Calculated properties

Formula  Space group  Functional  Incompressibility [GPa]
ZrMoN₂  P6̄m2, No. 187  GGA-PBEsol  304